According to TASK, a Ge DB backed by three Ge atoms near the Ge(110)/GeO2 interface (0.7 Å into the Ge from interface 2) (remark: one site in one model; one charge is only metastable; the same calculation in HSE06 failed its lab check on Si and SiC) has an E(+1/0) − E_V, with E_V of Ge of -0.46 eV.